DFT results

compound & method & remark & result \\
\hline
bilayer with MgCl$_2$ on top of MoO$_3$ & HSE06 with r²SCAN's spin-orbit shift & - & calculated E$_g$(MoO$_3$) 3.04 eV; calculated E$_g$(MgCl$_2$) 7.44 eV \\
bilayer with ZrSSe on top of WSeTe & HSE06 with r²SCAN's spin-orbit shift & unreliable, as it has next to no gap & calculated E$_g$(WSeTe) 1.49 eV; calculated E$_g$(ZrSSe) 1.38 eV \\
bilayer with WSi$_2$N$_4$ on top of ZrSe$_3$ & HSE06 with r²SCAN's spin-orbit shift & - & calculated E$_g$(ZrSe$_3$) 1.22 eV; calculated E$_g$(WSi$_2$N$_4$) 2.73 eV \\
bilayer with In2Se3-tet on top of phosphorene & HSE06 with r²SCAN's spin-orbit shift & - & calculated E$_g$(phosphorene) 1.55 eV; calculated E$_g$(In$_2$Se$_3$-tet) 1.50 eV \\
bilayer with HfSeS on top of SnSe$_2$ & HSE06 with r²SCAN's spin-orbit shift & - & calculated E$_g$(SnSe$_2$) 1.45 eV; calculated E$_g$(HfSeS) 1.41 eV \\
CF on MoTe2 & HSE06 with r²SCAN's spin-orbit shift & - & calculated E$_g$(MoTe$_2$) 1.37 eV; calculated E$_g$(CF) 4.91 eV \\
bilayer with WSSe on top of TiNBr & HSE06 with r²SCAN's spin-orbit shift & unreliable, as it has next to no gap & calculated E$_g$(TiNBr) 1.60 eV; calculated E$_g$(WSSe) 1.90 eV \\
ZrNCl on MoSi2N4 & HSE06 with r²SCAN's spin-orbit shift & - & calculated E$_g$(MoSi$_2$N$_4$) 2.40 eV; calculated E$_g$(ZrNCl) 2.88 eV \\
bilayer with Mo$_x$W$_{1-x}$Se$_2$ (x = 0.75) on top of PtSe$_2$ & HSE06 with r²SCAN's spin-orbit shift & - & calculated E$_g$(PtSe$_2$) 1.74 eV; calculated E$_g$(Mo$_{0.75}$W$_{0.25}$Se$_2$) 1.78 eV \\
SiH on SbI3 & HSE06 with r²SCAN's spin-orbit shift & - & calculated E$_g$(SbI$_3$) 2.42 eV; calculated E$_g$(SiH) 2.91 eV \\
bilayer with HfNBr on top of WSi$_2$N$_4$ & HSE06 with r²SCAN's spin-orbit shift & - & calculated E$_g$(WSi$_2$N$_4$) 2.73 eV; calculated E$_g$(HfNBr) 2.97 eV \\
bilayer with CdBr$_2$ on top of antimonene & HSE06 with r²SCAN's spin-orbit shift & - & calculated E$_g$(antimonene) 1.47 eV; calculated E$_g$(CdBr$_2$) 4.38 eV \\
bilayer with MoTe$_2$ on top of HgI$_2$ & HSE06 with r²SCAN's spin-orbit shift & - & calculated E$_g$(HgI$_2$) 2.56 eV; calculated E$_g$(MoTe$_2$) 1.37 eV \\
bilayer with HfSeS on top of antimonene & HSE06 with r²SCAN's spin-orbit shift & - & calculated E$_g$(antimonene) 1.47 eV; calculated E$_g$(HfSeS) 1.41 eV \\
bilayer with SnO on top of MoTe$_2$ & HSE06 with r²SCAN's spin-orbit shift & - & calculated E$_g$(MoTe$_2$) 1.37 eV; calculated E$_g$(SnO) 3.96 eV \\
bilayer with MgBr$_2$ on top of ZrSe$_2$ & HSE06 with r²SCAN's spin-orbit shift & - & calculated E$_g$(ZrSe$_2$) 1.08 eV; calculated E$_g$(MgBr$_2$) 5.90 eV \\